Simulation summary

Crystal	System	Functional	Remark	C 1s core-level binding energy (CLBE, Fermi-level reference, aligned to one measured peak) [eV]
pristine Mo(110)	C atom (bonded to H and 2 C, and to Mo of the surface; one of 4 alike) of intact adsorbed MgCp2, areal coverage of 0.89 per square nanometer	RPBE ΔSCF on r²SCAN+rVV10 geometries	its lab check passed, but had no case like this; partly dissociated, with a bond stretched by over 18%	283.82
bare Ru(0001)	C atom (in C6H6N; bonded to H and 2 C, and to Ru of the surface; C-C 1.43 to 1.44 Å, C-surface Ru 2.49 Å; one of 2 alike) of the adsorbed product of the step aniline → NHPh* + H* (aniline dissociates at a bond to H), coverage 0.99 per nm²	r²SCAN ΔSCF on r²SCAN+rVV10 geometries	its lab check passed, but had no case like this; the product may have lower forms	284.53